{"formula": "a bilayer of SnSSe (S-Sn-Se from the bottom) on SnS2 in AbC BcA stacking", "case": "sites lettered from the bottom, anions in capitals, strained to a common lattice", "xc": "rev-vdW-DF2", "remark": "not checked against measurements", "theoretical band gap [eV]": 0.61}
{"formula": "gallium zinc oxide (amorphous, 5 Ga per 1 Zn)", "case": "O atom (bonded to 3 Ga at 1.85 to 1.96 Å), quenched structure 3, no defects", "xc": "r2SCAN", "remark": "such values missed their lab check; a learned potential made the glass", "C_Q (e²qQ/h) of ¹⁷O [MHz]": 6.17, "asymmetry parameter of the nuclear quadrupole interaction": 0.16}
{"formula": "amorphous In-Ga-Zn oxide (In:Ga:Zn = 3:2:1)", "case": "In atom (bonded to 5 O; to 6 O without the defect; 2.92 Å from the defect) at interstitial H (charge +1; as a hydroxyl; nearest metals Ga at 2.4 Å, Ga at 2.6 Å, Ga at 2.6 Å, In at 2.6 Å and In at 2.9 Å)", "xc": "r2SCAN", "remark": "such values missed their lab check, which had only other elements; a learned potential made the glass", "indium-115 quadrupolar coupling C_Q [MHz]": 212, "asymmetry parameter of the nuclear quadrupole interaction": 0.10}
{"formula": "Ti substituting for Al at the Σ3 (111)[1-10] symmetric tilt grain boundary in CsCl-type RuAl", "case": "1.62 solute atoms per nm²", "xc": "r2SCAN", "remark": "the solute's site lies off the boundary plane", "minimum Ti-Ru distance [Å]": 2.54, "minimum Ti-Al distance [Å]": 3.02, "titanium solute charge by Bader partitioning [e]": 1.45, "extra boundary-normal displacement of the grains compared with the clean boundary (positive = expansion) [Å]": 0.02}
{"formula": "the reaction Rh(acac)(cod)* → Rh(cod)* + acac* on Rh(211) precovered with 11.2 H per nm²", "case": "1.78 nm² cell, acac: acetylacetonate, cod: 1,5-cyclooctadiene", "xc": "RPBE//rev-vdW-DF2", "remark": "the clean surface was searched harder than the layer; only an estimate, as no saddle converged; the top lies below the separated reactants or products", "TS energy shift, covered minus clean surface, gas-referenced [eV]": 0.80}
{"formula": "solid C10H14GeN2 (SMILES CC(C)(C)[N]1[Ge][NH]c2ccccc21)", "case": "molecular crystal, space group P-1, Z = 16 in the primitive cell", "xc": "PBE0-D4//rev-vdW-DF2", "remark": "the same calculation in rev-vdW-DF2 missed its lab check on differences between like compounds", "sublimation energy at 0 K without ZPE [kJ/mol]": 100.0, "estimated sublimation enthalpy ΔH_sub at 298 K (static ΔE_sub − 2RT) [kJ/mol]": 95.1, "change in D4 dispersion energy on sublimation (static, gas minus crystal) [kJ/mol]": 99.5}
{"formula": "amorphous In-Ga-Zn oxide (In:Ga:Zn = 2:2:1)", "case": "O atom (neighbours Zn at 1.93 Å (which has 5 O), In at 2.13 Å (5 O), In at 2.23 Å (6 O), In at 2.61 Å (6 O)), defect-free, quenched sample 8, 1 eV broadening, energy scale calibrated to ZnO's measured peak", "xc": "LAK with a full core hole on r2SCAN geometries", "remark": "such values missed their lab check; a learned potential made the glass", "O K-edge XAS peak position (5th of 5 peaks) [eV]": 546.5}
{"formula": "α-AlF3(01-12) (CN = 5 site)", "case": "ligand transfer F* + SiCl4 → Cl* + SiFCl3, which hands Cl to a top Al atom (originally bonded to 5 F; already with 1 Cl in place of as many F), cell area 1.92 nm²", "xc": "transition-state theory on ωB97M-V//r2SCAN+rVV10", "remark": "r2SCAN+rVV10 missed its lab check on barriers; other bonds change too; the barrier may be largely the molecule's release from another site", "log10(rate/s⁻¹) per free site, from the gas at 1 Torr and 150 °C": 2.0, "log10(rate/s⁻¹) per free site, from the gas at 1 Torr and 250 °C": 1.7, "log10(rate/s⁻¹) per free site, from the gas at 1 Torr and 350 °C": 1.5, "log10 of the surface reaction rate constant in s⁻¹ at 150 °C, from the adsorbed state": 6.2, "log10 of the surface reaction rate constant in s⁻¹ at 250 °C, from the adsorbed state": 7.2, "log10 of the surface reaction rate constant in s⁻¹ at 350 °C, from the adsorbed state": 8.0}
{"formula": "amorphous In-Ga-Zn-O (In:Ga:Zn = 2:1:2)", "case": "O atom (bonded to 1 In, 1 Ga and 2 Zn; to 1 Ga and 2 Zn without the defect; 3.77 Å from the defect) at an O vacancy holding two H (charge +2; as one H on metal and a hydroxyl; the missing O was bonded to 1 In, 1 Ga and 1 Zn; nearest metals Ga at 1.7 Å, In at 2.3 Å, Zn at 2.4 Å, In at 3.3 Å and Zn at 3.4 Å)", "xc": "HSE06 on r2SCAN geometries", "remark": "such values missed their lab check; a learned potential made the glass", "C_Q (e²qQ/h) of ¹⁷O [MHz]": 1.63}
{"formula": "reaction Si2H6* → 2 SiH3* on Ni-terminated δ-Ni2Si(100) (axes b < a < c) precovered with 2.9 PF3 per nm²", "case": "A = 1.05 nm²", "xc": "harmonic transition-state theory on r2SCAN+rVV10//rev-vdW-DF2", "remark": "the same calculation in rev-vdW-DF2 missed its lab check on clean surfaces' barriers; the barrier may be too high, as the path starts above the reactants' lowest state; the saddle has no imaginary mode on a rigid slab; the layer rearranges into a higher form than its reference, and a lower one may exist; the barrier may be too low, as DFT didn't follow the whole path; an earlier saddle may be higher", "log10(sr) at 300 °C, with sr the reactive sticking coefficient without blocking by the layer": 0.0}
{"formula": "gas-phase dissociative ionization e⁻ + ScEt3 → ScEt2⁺ (rearranged) + C2H5 + 2 e⁻", "xc": "r2SCAN-D4//ωB97X-D3(BJ)", "remark": "not checked against measurements", "thermodynamic threshold energy at 0 K [eV]": 7.90}
{"formula": "amorphous In-Ga-Zn-O (In:Ga:Zn = 1:3:2)", "case": "O atom (bonded to 1 Ga and 2 Zn; to 1 In, 1 Ga and 2 Zn without the defect; 1.90 Å from the defect) at an O vacancy with one H 3.9 Å away (charge -1; as H on metal; the missing O was bonded to 2 Ga and 1 Zn; the metals nearest to the vacant site are Zn at 1.2 Å, Ga at 1.8 Å, Ga at 2.2 Å, Zn at 3.1 Å and Zn at 3.6 Å)", "xc": "LAK on r2SCAN geometries", "remark": "such values missed their lab check; a learned potential made the glass; metals trap two of the electrons, and in HSE06 such forms are almost never as stable as charge +1; includes a lasting rearrangement of the glass", "C_Q (e²qQ/h) of ¹⁷O [MHz]": 4.25}
{"formula": "reaction 1/2 Co2(CO)8(g) + 2 O2(g) → Co(s) + 4 CO2(g)", "xc": "RPBE//rev-vdW-DF2", "remark": "this method missed its lab check, putting depositions too far uphill", "ZPE-uncorrected reaction energy (electronic energies only) [eV]": -9.58, "ΔG_rxn (200 °C, each gas at 1 bar) [eV]": -10.19, "ΔG_rxn (300 °C, each gas at 1 bar) [eV]": -10.33, "ΔG_rxn (400 °C, each gas at 1 bar) [eV]": -10.47}
{"formula": "ordered Hf0.5Zr0.5O2", "sg": "Pc, monoclinic", "case": "N_O–Al_Hf center, polar orthorhombic phase, Hf and Zr in alternate (001) planes, charge +3, spin 1/2, on the O site with 2 Hf and 1 Zr at a mean 2.11 Å, about C1 symmetry, nucleus: Hf with 7 O at 2.08 to 2.28 Å, 3.03 Å from the atom with the most spin", "xc": "PBEsol on HSE06 geometries", "Voronoi spin population of the atom [electrons]": 0.003}
{"formula": "formation of 2 NH2* from N2H4* on Ir(211) at a precoverage of 1.8 CH2CHCH2 nm⁻²", "case": "A = 1.09 nm²", "xc": "optB88-vdW//rev-vdW-DF2", "remark": "the same calculation in rev-vdW-DF2 missed its lab check on clean surfaces' barriers", "reaction barrier measured from the adsorbed reactant [eV]": 0.19, "reverse activation energy relative to the separately adsorbed products [eV]": 2.74, "TS energy shift, covered minus clean surface, gas-referenced [eV]": 0.52}
{"formula": "bare wurtzite ZnO(10-10)", "case": "N atom (in C9H17N2Zr; bonded to 2 C and Zr, and to Zn of the surface; one of 2 alike) of the adsorbed product of the step ZrCp(NMe2)3 → Zr(C5H5)(NMe2)2* + NMe2*, coverage 0.75 per nm²", "xc": "r2SCAN ΔSCF on r2SCAN+rVV10 geometries", "remark": "its lab check passed, but had no case like this; the product may have lower forms", "N 1s core-level binding energy (CLBE, from the surface's pre-adsorption vacuum level, aligned to one measured peak) [eV]": 403.63}
{"formula": "m-zirconia", "case": "Sc_Zr center, charge +1, spin 1, about C1 symmetry, nucleus: Sc with 7 O at 2.10 to 2.22 Å, part of the defect, 2.16 Å from the atom with the most spin", "xc": "PBEsol on HSE06 geometries", "remark": "not checked against measurements; a lower, rearranged state exists; the sign means little, as η is near 1", "CQ(⁴⁵Sc) [MHz]": 8.43}
{"formula": "SiC", "sg": "P63mc", "case": "interstitial Li at the double Shockley stacking fault (6,2) on (0001), 4H polytype, Zhdanov numbers counted towards the Si face, charge +1", "xc": "r2SCAN (VASP)", "remark": "not checked against measurements; the roomier sites of the hexagonal layers at the fault's edges weren't tried; uncertain by about 0.01 eV from the potential step across the fault", "fault segregation energy, minimum-energy site near the middle of the polar fault, negative for attraction, relative to the guest's lower-energy side [eV]": 0.013}
{"formula": "the product complex of the gas-phase ligand exchange WH3Br2 + SiH4 → WH4Br + SiH3Br", "case": "doublet", "xc": "PW6B95-D3(BJ)//ωB97X-D3(BJ)", "remark": "not checked against measurements; strong spin-orbit coupling is left out", "enthalpy minus the summed enthalpies of the isolated reactants, all at 298 K [kJ/mol]": -23.3}
{"formula": "oxidative reaction of CH3C(O)OOH with the Ge–Ge linkage of Ge(OH)F2–GeH3 (a molecular model of germanium) in aqueous medium", "case": "+3 explicit H₂O, c(etchant) = 1 mol/L, stepwise oxidation, alternative to the most favorable path found", "xc": "ωB97M-V/SMD//B3LYP-D4", "remark": "this method missed its lab check; probably too high, as this functional overestimates saddles with a long O-O bond; ωB97M-V's barriers for Ge and SiGe are far above those from measured etch rates", "Gibbs free energy barrier at 25 °C (largest rise from the reactants or any preceding minimum) [kJ/mol]": 99.7}
{"formula": "a single Ni adatom at a B step (with a triangular microfacet) of Ag(111)", "xc": "transition-state theory on r2SCAN+rVV10", "remark": "this method missed its lab check on barriers; the prefactor is assumed, and may be tenfold off", "rate constant k(25 °C) per path for descent of the step by the exchange mechanism [s⁻¹]": 8.6e+10}
{"formula": "clean Mo(110) surface", "case": "band of the C-C stretch of CH2 bonded to C and two Mo (mixed with the wag of CH2 bonded to C and two Mo; one mode per cell) at the reacting site after the step Et* → CH2=CH2* + H* (earlier: Et is adsorbed alone), simulation cell of 1.1 nm²", "xc": "r2SCAN+rVV10", "remark": "such values missed their lab check in r2SCAN+rVV10; the product may have lower forms", "ν̃_harm [cm-1]": 958}
{"formula": "reactant complex of the gas-phase abstraction Cu(P(CH3)3)(acac) + NH2 → Cu(P(CH2)(CH3)2)(acac) + NH3", "case": "doublet; acac: acetylacetonate", "xc": "ωB97X-D3(BJ)", "scissile C–H bond distance [Å]": 1.10, "C-H Mayer bond order (bond broken by the reaction)": 0.94, "r(N–H) for the bond made in the reaction [Å]": 2.89, "Mayer bond order of the N–H bond formed in the reaction": 0.00}
{"formula": "La2O3(0001) (hexagonal, hydroxylated, 10.0 OH/nm²)", "case": "surface O atom (bonded to H and 2 La, and to In of the adsorbate; donating an H bond to O; 0.2 Å above the adsorbate-free surface's top heavy atom) beside the adsorbed product of the step O-H* + InMe3 → O-InMe2* + CH4, adsorption density 0.83 nm⁻²", "xc": "PBEsol ΔSCF on r2SCAN+rVV10 geometries", "remark": "its lab check passed, but had no case like this; one of several forms of this termination; the surface is metastable, as it has a lower form; the product may have lower forms; a little less sure, as it converged slowly", "O 1s core-level binding energy (CLBE, from the surface's pre-adsorption vacuum level, aligned to one measured peak) [eV]": 534.44}
{"formula": "bare Ti(0001) surface", "case": "ordered monolayer of the thiol C6H6S (R-SH → RS* + ½ H2, R = phenyl), surface density 3.85 molecules per nm², 2 in each cell", "xc": "optB88-vdW on rev-vdW-DF2 geometries", "remark": "not checked against measurements; r2SCAN+rVV10's magnetism here may be an artefact; a ring has leant over, and binds through its carbons; a packing with broken molecules is lower, so the layer may not last; without spin, though the layer may be magnetic", "energy of reaction per attached molecule starting from the unfunctionalised substrate and the gas (negative if downhill) [eV]": -4.06}
{"formula": "β-silicon nitride", "case": "Ti_Si–Mg_Si center, spin magnetic moments of 0 and 1 μB in charge states 0 and -1, respectively, metastable in charge state -1", "xc": "r2SCAN", "remark": "the spin is unsure; such values missed their lab check", "relaxation energy in charge state -1, from the equilibrium geometry of charge state 0 [eV]": 3.14}
{"formula": "formation of W(SiCl2CH3)(CH3)5 from W(CH3)6 and SiCl2 via gas-phase insertion", "xc": "transition-state theory with Eckart tunneling on r2SCAN-D4//ωB97X-D3(BJ) (ωB97X-V for some structures)", "remark": "the same calculation in ωB97M-V missed its lab check on rates; overstated, as the saddle lies below the reactants; may be far slower at low pressure", "base-10 logarithm of the limiting high-pressure rate constant k∞ in cm³ molecule⁻¹ s⁻¹ at 100 °C": -14.4, "base-10 logarithm of the limiting high-pressure rate constant k∞ in cm³ molecule⁻¹ s⁻¹ at 200 °C": -14.6, "base-10 logarithm of the limiting high-pressure rate constant k∞ in cm³ molecule⁻¹ s⁻¹ at 300 °C": -14.7, "base-10 logarithm of the limiting high-pressure rate constant k∞ in cm³ molecule⁻¹ s⁻¹ at 400 °C": -14.8}
{"formula": "bixbyite indium oxide", "sg": "Ia-3, cubic", "case": "Rh_In center, In sublattice position coordinated by 6 O atoms, mean separation 2.18 Å, total spin magnetization 1 μB (charge state +1), 0 μB (charge state 0)", "xc": "HISS", "remark": "the host also self-traps holes; such values missed their lab check", "emission linewidth at 0 K for hole capture by the 0 charge state [eV]": 0.46}
{"formula": "Ni2Al3", "sg": "P-3m1", "case": "Au migration by the vacancy mechanism, on Al's site, paired with a vacancy of Al, rich limits set by the pure elements or spontaneous vacancies, ignoring other compounds", "xc": "optB86b-vdW on r2SCAN geometries", "remark": "the same calculation in r2SCAN missed its lab check; diffusion in real samples may be far faster", "Q with thermal equilibrium vacancies (Ni-rich limit) [eV]": 2.70, "Q with thermal equilibrium vacancies (Al-rich limit) [eV]": 3.73}
{"formula": "low-cristobalite SiO2(101) (single-silanol coverage: 4.9 nm⁻²)", "case": "band of the O-H stretch of weakly hydrogen-bonded OH bonded to Si (the lower in wavenumber of 2 such; 2 modes per cell) at the reacting site before the step O-H* + SiMe3(NMe2) → O-SiMe3* + HNMe2, simulation cell of 1.6 nm²", "xc": "PBEsol", "remark": "not checked against measurements", "per-cell infrared absorption intensity for light polarized normal to the surface [km/mol]": 29}
{"formula": "gaseous MgCp(SMe)", "case": "name: (cyclopentadienyl)(methanethiolato)magnesium", "xc": "G0W0@ωB97X-D3(BJ)//ωB97X-D3(BJ)", "remark": "not checked against measurements", "ionisation energy of occupied level 2, counted from the highest, degenerate levels grouped [eV]": 9.2, "ionisation energy of occupied level 3, counted from the highest, degenerate levels grouped [eV]": 9.3, "ionisation energy of occupied level 4, counted from the highest, degenerate levels grouped [eV]": 12.0, "ionisation energy of occupied level 5, counted from the highest, degenerate levels grouped [eV]": 13.4, "ionisation energy of occupied level 6, counted from the highest, degenerate levels grouped [eV]": 14.0, "ionisation energy of occupied level 7, counted from the highest, degenerate levels grouped [eV]": 14.2}
{"formula": "near-interface C_O plus H in an a-HfO2/a-InGa3Zn2O8 stack", "case": "a-HfO2 side of interface 1, d = 0.1 Å", "xc": "HSE06", "remark": "one site in one model; includes a wider rearrangement of the stack; the passivant doesn't stay bonded at the defect; not checked against measurements", "detachment energy of hydrogen as a free atom when the Fermi level lies at the valence band edge of amorphous InGa3Zn2O8 [eV]": 4.96, "binding energy with respect to atomic H (positive = exothermic binding) at EF = EV + Eg/2 of amorphous InGa3Zn2O8 [eV]": 3.53, "energy required to remove the H atom to a free atom, with the Fermi level at the CBM of amorphous InGa3Zn2O8 [eV]": 2.10}